DFT results

SrGaGeH (space group P3m1)
functional: r²SCAN
remark: signs depend on the cell's orientation
lattice-mediated part of the Pockels coefficient r$_{33}$: 1.51 pm/V
lattice-mediated part of the Pockels coefficient r$_{13}$: -0.25 pm/V
lattice-mediated part of the Pockels coefficient r$_{51}$: 0.52 pm/V
lattice-mediated part of the Pockels coefficient r$_{22}$: 0.95 pm/V

ScAl$_2$F$_9$ (space group P$\bar{3}$m1)
functional: r²SCAN
formation energy from the elements: -3.99 eV per atom

hexagonal ZnIn2S4 (space group P-3m1)
functional: r2SCAN+rVV10
mean force-constant self-term for Zn: 110 N/m
mean force-constant self-term for In: 146 N/m
mean force-constant self-term for S: 127 N/m

Al5C3N (space group P63mc)
functional: r²SCAN
remark: signs depend on the cell's orientation
lattice-mediated part of the Pockels coefficient r$_{33}$: -1.13 pm/V
lattice-mediated part of the Pockels coefficient r$_{13}$: -0.15 pm/V
lattice-mediated part of the Pockels coefficient r$_{51}$: 0.00 pm/V